Calculated properties

Crystal  Symmetry  Functional  Remark  Theoretical energy band gap [eV]  observed
Ag3 Cl2 F6 In1  #12  HSE06  -  0.63  -
Pb2AcPaS6  R3  HSE06  -  2.69  -
Mn4 S3 Se2  #12  r2SCAN  -  0.00  -
As2 Mn3  #36  r2SCAN  -  0.00  -
Cs1 O6 Ru1 Te1  #74  HSE06  -  2.09  -
Bi1 Fe1 O3  #12  HSE06  -  3.33  -
Ba2 Cu1 Se5 Zr1  #36  HSE06  -  0.00  -
Ag1 Zr5  #123  r2SCAN  -  0.00  -
KCd4SbP2  R-3m  HSE06  -  0.40  -
NaSmTiO4  P4/nmm  HSE06  4f levels left out  4.26  -
Np2 Pa1 Se6 Tl2  #12  HSE06  -  1.94  -
Ag1 O1 Ti1 Zr2  #123  r2SCAN  -  0.00  -
Ba1 Ca2 Ge3 O9  #2  HSE06  -  5.13  -
C12H30N2O14  #2  HSE06  -  5.07  -
Ag4 F8 Na3  #12  HSE06  -  0.00  -
Cu2 Dy1 Er1 O2 Se2  #99  HSE06  4f levels left out  2.37  -
Cl6 Cs2 Tl1 Y1  #14  HSE06  -  5.26  -
Ba2 Mg1 Nb1 O6  #225  r2SCAN  -  0.00  -
orthorhombic GeS  #62  HSE06  -  1.69  band gap 1.65 eV
Br6 Pa1 Tl1  #148  HSE06  -  3.04  -
B6 Co12 Sc1  #166  r2SCAN  -  0.00  -
In1 Ni1 Sc1 Te3  #63  HSE06  -  0.00  -
Cr1 O13 Pb4 Sb3  #160  HSE06  -  1.90  -
Cl5 Ga2 Sc1  #15  HSE06  -  3.30  -